First-principles data

formula, case, method, closest H(ads)–Mo(surf) contact [Å]
H atom adsorbed on Mo(321) at an I precoverage of 5.4 nm⁻², 1.11 nm² cell, rev-vdW-DF2, 1.91